Calculated properties

DFT (r2SCAN) predicts that LiMnCrF6 (P42nm) has a formation energy of -3.07 eV per atom.